Computed values

Q: What does ωB97M-V/C-PCM//B3LYP-D4 give for the wet-etch step in which aqueous OH⁻ breaks the Si-H bond of SiGe (modeled as the cluster SiH(GeH3)F-H) (3 further explicit waters, etchant at 1 mol/L, associative path) (remark: this method missed its lab check; no saddle was found, so a constrained structure stands in for it)?
A: The Gibbs energy at 25 °C of the second transition state, where the silicon–hydrogen bond breaks, referenced to infinitely separated reactants is 19.0 kJ mol⁻¹.

Q: What does ωB97M-V/SMD//B3LYP-D4 give for the silicon nitride wet-etch step in which water, aided by H3PO4, cleaves the Si-N bond of the model cluster Si(NH2)(OH)2-NH2 in aqueous solution (3 further explicit waters, etchant at 1 mol/L, associative path) (remark: this method missed its lab check)?
A: The ΔG‡ of TS2 (2 H transfers) measured from the separated reactants at 25 °C is -12.5 kJ mol⁻¹.

Task: estimate the ωB97M-V/C-PCM//B3LYP-D4 result for wet-etch cleavage of the Si-O bond of Si(CF3)(OH)2-OSiH3 by HF2⁻ in water (cluster stand-in for a low-k film or silane monolayer) (3 further explicit waters, etchant at 1 mol/L, associative path) (remark: this method missed its lab check; in ωB97M-V/SMD it lies below a neighboring minimum, so is no barrier from that side; the vibrations don't confirm a saddle).
Answer: ΔG‡(TS2, H transfer) measured from the separated reactants at 25 °C 8.0 kJ mol⁻¹

Q: What does LC-ωPBE-D3(BJ)/SMD//B3LYP-D4 give for the wet-etch step in which aqueous HF2⁻ and NH4⁺ together break the Si-Ge bond of the SiGe model SiH3-GeH3 (3 further explicit waters, etchant at 1 mol/L, its parts already together, associative path) (remark: this method missed its lab check; no saddle was found, so a constrained structure stands in for it)?
A: The Gibbs energy at 25 °C of the second transition state, where the silicon–germanium bond breaks, referenced to infinitely separated reactants is 102.7 kJ mol⁻¹.

Q: What does LC-ωPBE-D3(BJ)/SMD//B3LYP-D4 give for HCl-induced Ti–N bond rupture in the oxidized titanium nitride surface model Ti(OH)3-NHTi(OH)3 under aqueous conditions (3 further explicit waters, etchant at 1 mol/L, its parts already together, a path on which the metal first binds the new group) (remark: this method missed its lab check; no saddle was found, so a constrained structure stands in for it; includes the metal's uptake of water; the metal may hold too few waters; forms with a further bridge, which can be much lower, were left out)?
A: The Gibbs energy at 25 °C of the second transition state, where the titanium–nitrogen bond breaks, referenced to infinitely separated reactants is -36.3 kJ mol⁻¹.

Q: What does DLPNO-CCSD(T)/CBS//B3LYP-D4 plus ωB97M-V/SMD solvation give for the reaction in water of the HF2⁻ anion with the silicon nitride model compound SiF3-NHSiH3 to break the Si–N bond (2 further explicit waters, etchant at 1 mol/L, associative path) (remark: this method missed its lab check; in ωB97M-V/SMD it lies below a neighboring minimum, so is no barrier from that side)?
A: The ΔG‡(TS2, H transfer) measured from the separated reactants at 25 °C is -3.7 kJ mol⁻¹ and the Gibbs energy at 25 °C of the third activated complex (formation of the Si–O bond and transfer of hydrogen) taking the separated reactants as zero is -1.3 kJ mol⁻¹.

Task: estimate the ωB97M-V/C-PCM//B3LYP-D4 result for the aqueous HF + HCl etch step that breaks the Si-O bond of the SiO2 model cluster Si(OSiH3)2(OH)-OSiH3 (3 further explicit waters, etchant at 1 mol/L, its parts already together, associative path) (remark: this method missed its lab check; in ωB97M-V/SMD it lies below a neighboring minimum, so is no barrier from that side).
Answer: ΔG‡(TS2, H transfer) measured from the separated reactants at 25 °C 45.6 kJ mol⁻¹

Task: estimate the LC-ωPBE-D3(BJ)/SMD//B3LYP-D4 result for the gallium silicate model compound SiF3-OGa(OH)2(H2O) undergoing Si–O cleavage by HF2⁻ in aqueous medium (3 further explicit waters, etchant at 1 mol/L, associative path) (remark: this method missed its lab check; in ωB97M-V/SMD it lies below a neighboring minimum, so is no barrier from that side; includes the metal's uptake of water; the metal may hold too few waters; forms with a further bridge, which can be much lower, were left out).
Answer: ΔG‡ of TS2 (2 H transfers) measured from the separated reactants at 25 °C -27.6 kJ mol⁻¹ and relative Gibbs energy of TS4 (3 H transfers, 25 °C, separated reactants taken as zero) -20.9 kJ mol⁻¹

Q: What does ωB97M-V/SMD//B3LYP-D4 give for aqueous-phase rupture of the Si–O linkage by H2O in tin silicate modeled as the cluster SiF3-OSn(OH)3 (3 further explicit waters, in pure water, associative path) (remark: this method missed its lab check; in ωB97M-V/SMD it lies below a neighboring minimum, so is no barrier from that side; includes the metal's uptake of water; the metal may hold too few waters; forms with a further bridge, which can be much lower, were left out)?
A: The ΔG‡(TS2, H transfer) measured from the separated reactants at 25 °C is -29.2 kJ mol⁻¹.

Task: estimate the PBE0-D3(BJ)/SMD//B3LYP-D4 result for the wet-etch reaction in which aqueous HF2⁻ breaks the Ge-Ge bond of germanium modeled as a GeH2(GeH3)-GeH3 cluster (4 further explicit waters, etchant at 1 mol/L, direct path with no adduct) (remark: this method missed its lab check; the vibrations don't confirm a saddle).
Answer: ΔG‡(TS2, H transfer) measured from the separated reactants at 25 °C 147.7 kJ mol⁻¹

Task: estimate the ωB97M-V/C-PCM//B3LYP-D4 result for the oxidation of the Si-Si linkage in SiF3-SiH2SiH3 (a molecular model of silicon) in aqueous media with H2O2 as the oxidant (3 further explicit waters, etchant at 1 mol/L, multistep oxidation) (remark: this method missed its lab check; in ωB97M-V/SMD it lies below a neighboring minimum, so is no barrier from that side).
Answer: ΔG‡(TS2, H transfer) measured from the separated reactants at 25 °C 31.7 kJ mol⁻¹

Task: estimate the ωB97M-V/C-PCM//B3LYP-D4 result for acid hydrolysis of the Ge–O bond in the GeO2 cluster model Ge(OH)3-OGe(OH)3 by aqueous H3O⁺ (2 further explicit waters, etchant at 1 mol/L, associative path) (remark: this method missed its lab check; in ωB97M-V/SMD it lies below a neighboring minimum, so is no barrier from that side; probably too high, as the hydronium must stay beside the bond).
Answer: ΔG‡(TS2, H transfer) measured from the separated reactants at 25 °C 43.9 kJ mol⁻¹ and Gibbs free energy of TS3 (Ge-O bond cleavage and H transfer) relative to the separated reactants at 25 °C 41.5 kJ mol⁻¹

Task: estimate the LC-ωPBE-D3(BJ)/SMD//B3LYP-D4 result for wet-chemical Ge-Si bond oxidation in SiGe (GeH2(OH)-SiH3 cluster) by aqueous H2O2 containing HCl (3 further explicit waters, etchant at 1 mol/L, its parts already together, multistep oxidation) (remark: this method missed its lab check; no saddle was found, so a constrained structure stands in for it).
Answer: Gibbs energy at 25 °C of the second transition state, where the germanium–silicon bond breaks, referenced to infinitely separated reactants 90.8 kJ mol⁻¹

Task: estimate the r2SCAN-D4/SMD//B3LYP-D4 result for the aqueous oxidation of the Si-Si bond of Si(OH)3-SiH2PH2 (a cluster model of phosphorus-doped silicon) by peracetic acid (3 further explicit waters, etchant at 1 mol/L, multistep oxidation) (remark: this method missed its lab check; in ωB97M-V/SMD it lies below a neighboring minimum, so is no barrier from that side).
Answer: ΔG‡(TS2, H transfer) measured from the separated reactants at 25 °C 38.2 kJ mol⁻¹

Q: What does PBE0-D3(BJ)/SMD//B3LYP-D4 give for the aqueous cleavage of the Si-Si bond of Si(OH)3-Si(SiH3)3 (a cluster model of silicon) by OH⁻ (3 further explicit waters, etchant at 1 mol/L, associative path) (remark: this method missed its lab check; in ωB97M-V/SMD it lies below a neighboring minimum, so is no barrier from that side)?
A: The Gibbs free energy of TS2 (Si–Si bond cleavage) relative to the separated reactants at 25 °C is 8.9 kJ mol⁻¹.

Task: estimate the ωB97M-V/C-PCM//B3LYP-D4 result for the aqueous cleavage of the Al-P bond of AlCl2(H2O)-PH2 (a cluster model of AlP) by H3PO4 (3 further explicit waters, etchant at 1 mol/L, a path on which the metal first binds the new group) (remark: this method missed its lab check; the vibrations don't confirm a saddle; includes the metal's uptake of water; the metal may hold too few waters).
Answer: ΔG_TS2 relative to the free reactants (Al-O bond forming, T = 25 °C) -41.3 kJ mol⁻¹